wurtzite Al0.67Sc0.33N containing 12.5 at.% boron relative to total cations, zero stress, one Al26Sc16B6N48 special quasirandom structure (SQS) by PBEsol (remark: the same calculation in r2SCAN+rVV10 missed its lab check) → electronic dielectric constant in the basal plane 5.69, optical dielectric constant along the c-axis 5.89
reaction of HCl with In(OH)2(H2O)–AsH2 (model compound for InAs) that cleaves the In–As linkage in aqueous solution, 3 additional explicit water molecules, 1 M preassociated etchant, incoming ligand binds to the metal first by ωB97M-V/C-PCM//B3LYP-D4 (remark: this method missed its lab check; includes the metal's uptake of water; the metal may hold too few waters) → G(product complex) − G(separated reactants) at 25 °C -20.5 kJ/mol
one Pt atom filling a single Co vacancy 3.0 Å beneath the Co/Si-terminated (100) facet of CoSi by rev-vdW-DF2 → Pt height above the topmost atoms of the clean surface -3.01 angstrom, off-center displacement of Pt 0.04 angstrom, distance from the platinum atom to its nearest silicon neighbor 2.43 angstrom, distance from the platinum atom to its nearest cobalt neighbor 2.71 angstrom, Bader charge on Pt -1.43 e, maximum host-atom displacement 0.22 angstrom
LaSn (space group No. 63), structure optimized with r2SCAN, axes chosen so that b > a > c by HSE06 + Boltzmann transport with a constant mean free path (remark: the same calculation in r2SCAN missed its lab check; so anisotropic that a polycrystal's value can lie far from the mean) → low-field ordinary Hall constant at 295 K for a field applied along the a direction (positive if hole-like) 0.760 ×10⁻¹⁰ m³/C, ordinary low-field Hall coefficient R_H for B ∥ b at 295 K (negative for electrons) 3.88 ×10⁻¹⁰ m³/C, normal Hall coefficient at 295 K in a weak magnetic field parallel to c (negative for n-type conduction) 5.47 ×10⁻¹⁰ m³/C, low-field ordinary Hall constant at 295 K, averaged over field directions (positive if hole-like) 3.37 ×10⁻¹⁰ m³/C
near-interface Si dangling bond (back bonds: 2 Si, 1 O) in SiO2 on Si(001), 1.2 Å into the Si from interface 1, total charge 0, reaction: Si• + NH3 → Si-NH2 + H by HISS (remark: one path at one site in one model; the released atom ends up bonded, not free; an end point may not be fully relaxed; more than one step, with one saddle converged; not checked against measurements) → relative energy of the transition state (zero: separated neutral dangling bond and NH3 gas molecule) 0.46 eV
a-InGaZnO4 (low density, 5.53 g/cc), O atom (bonded to 1 In, 1 Ga and 2 Zn; 3.38 Å from the defect) at interstitial H (charge -1; as H on metal; nearest metals Zn at 1.6 Å, In at 2.0 Å, Zn at 3.2 Å, Zn at 3.3 Å and In at 3.7 Å) by LAK on r2SCAN geometries (remark: such values missed their lab check; a learned potential made the glass; usually not the lowest form at this charge) → NQCC C_Q for ¹⁷O -2.04 MHz
an O vacancy holding one H in amorphous In-Ga-Zn oxide (In:Ga:Zn = 1:2:1), charge 0, with H bonded to Ga at 1.58 Å, and 2.69 Å from the nearest O by r2SCAN (remark: a learned potential made the glass) → Bader charge of H -0.44 e
the gas-phase dissociative electron attachment e⁻ + SiH3(nPr) → SiH2(nPr) + H⁻ by ωB97M-V//ωB97X-D3(BJ) (remark: not checked against measurements) → 0 K thermochemical threshold energy 3.20 eV